* TaWMo2 (space group P2/m): PET-OMat-S (machine-learned potential) shear modulus (Hill average) 98.13 GPa, Young's modulus (Hill average) 260.2 GPa, Poisson's ratio (Hill average) 0.326
* Ta2Fe2BiSb (space group P-4m2): r²SCAN density 12.50 g/cm³, mean distance to the nearest neighbour 2.582 Å, mean distance from Sb to its 4 nearest neighbours 2.570 Å, mean distance from Bi to its 4 nearest neighbours 2.608 Å
* Ta2NbC3 (space group Immm), (010) surface, 4.5 Å film: GGA-PBE mean distance to the nearest neighbour 2.148 Å, distance between the film's outermost nuclei 2.290 Å, shortest distance between two atoms 2.132 Å
* (0001)-oriented beta-Ge3N4 surface (space group P6_3/m), film 4.7 angstroms in thickness: PBE+D3 electron affinity 5.62 eV
* TaWMoN3 (space group P3m1), O-on-N substitution (ON) (next to 3 Mo and 3 Ta), site fraction 1/12: GGA-PBEsol density of states within about 0.4 eV of the Fermi level 0.310 states/eV per atom
* (110)-oriented β-Y2Si2O7 surface, film 16.1 angstroms in thickness: GGA-PBEsol calculated smallest direct gap 4.305 eV
* ordered Zn0.5Mg0.5Se0.5Te0.5 (space group P3m1), neutral Mg antisite on the Zn site (MgZn), cell size N_atoms = 36: GGA-PBE mean outward shift of the defect site's first shell of neighbours 0.085 Å, largest shift of a host atom 0.094 Å
* (010)-oriented ordered Al0.75Ga0.25P surface (space group Cm), film 3.9 angstroms in thickness: PBE0@PBE ionization potential 6.80 eV
* SnPtS2Se2 (space group C2/m), sheet, 1 layer: PBE+D3(BJ) formation energy -0.32 eV/atom
* Lu2LaYB16 (space group Pm): SCAN calculated band gap 0.00 eV
* In4AlGaSb6 (space group Pm): MACE-MPA-0 (machine-learned potential) shear modulus (Hill average) 19.39 GPa, Young's modulus (Hill average) 50.68 GPa, highest zone-centre vibration of the computed cell 282.5 cm⁻¹, energy of mixing from In2GaSb3 and In2AlSb3 in the Pm structure -0.014 meV/atom, Poisson's ratio (Hill average) 0.307, Vickers hardness (empirical estimate) 2.928 GPa
* 2H-VS2, ultrathin sheet, 1-layer slab: SevenNet-0 (machine-learned potential) (remark: doubtful: it includes the strain energy of another functional's geometry) formation energy -0.84 eV/atom
* ordered CdSe0.75S0.25 (space group P-43m): LDA shear modulus (Hill average) 16.86 GPa, Young's modulus (Hill average) 46.11 GPa, energy of mixing from CdS and CdSe in the F-43m structure 3.724 meV/atom
* K4MgNi3F12 (space group Im-3m): PET-OMat-S+D3(BJ) (machine-learned potential) (remark: not the ground state) volume 13.1 Å³/atom
* FeTaO4 (space group P2_1/c), neutral Ta monovacancy (VTa), cell size N_atoms = 36: GGA-PBE mean outward shift of the defect site's first shell of neighbours 0.193 Å, largest shift of a host atom 0.381 Å
* AlN, Pb-on-Al substitution (PbAl), (0001)-oriented, in-plane biaxial strain of -1.5%, 1 of 18 sites doped: PBEsol+D3(BJ) net spin moment of the cell 0.938 μB, largest spin moment on one atom 0.192 μB